NaCeP4O12 (P21/c) by r²SCAN+U -> energy separation to the next valence band of the same spin 0.00 eV, absolute energy difference between the majority- and minority-spin VBMs 2.97 eV
AlCrO6Y2 (P21/c) by r²SCAN+U shifted to the HSE06 gap -> direct optical absorption onset E_onset at 1 μm⁻¹ 5.32 eV, theoretical absorption threshold measured from the band-gap energy 0.21 eV, direct optical absorption onset E_onset at 10 μm⁻¹ 6.61 eV, α_dir(589 nm) 0.00 per μm, ideal PCE at 0.5 μm absorber thickness (direct transitions only) 0.0 %
Li4MnPdO6 (C2) by r²SCAN+U -> magnetization 0.34 T
Pt3In2Bi (Cmcm) by r²SCAN (remark: metallic, and in good metals electrons carry most of the heat) -> ratio of bulk to shear moduli (K/G) 3.41, speed of sound (longitudinal) 3.63 km/s, transverse elastic wave velocity vt 1.67 km/s, vm 1.88 km/s, Debye characteristic temperature 203 K, κL,min 0.51 W/(m·K)
NbSe4V (P-6m2) by r²SCAN+rVV10 -> wavelength of the reflectance dip 520 nm, R at the reflectance dip 33 %
GaRu5Sc6 (Immm) by r²SCAN -> enthalpy of formation -0.6 eV atom⁻¹
Ru2AlGe (P4/mmm) by r²SCAN -> L* value 66, CIELAB a* -3, b* value -10, CIELAB chroma 11
C12H12Br4CuN2 (P-1) by r²SCAN+rVV10 -> magnetization 0.031 T
IrPd2Zn4 (I4/mmm) by r²SCAN -> Vzz at the Pd nucleus -11.1 ×10²¹ V/m², Pd quadrupolar asymmetry parameter ηQ 0.57, abs(CQ) for Pd 177 MHz, highest Pd NQR frequency 50.3 MHz, Vzz at the Zn nucleus 8.34 ×10²¹ V/m², Zn quadrupolar asymmetry parameter ηQ 0.85
Al10Ir2Y (Cmcm) by r²SCAN -> theoretical bandgap energy 0.0 eV
ZrAuZnSn (Pmmm) by r²SCAN -> per-atom electron population of the occupied Sn(5s) states 1.5, mean energy of the filled tin 5s states measured from the Fermi level -8.06 eV, per-atom electron population of the occupied Sn(5p) states 3.1, mean energy of the filled tin 5p states measured from the Fermi level -3.68 eV
BiNbO8Sc2 (Cmmm) by r²SCAN -> C44 74.8 GPa, C55 105 GPa, C66 35.6 GPa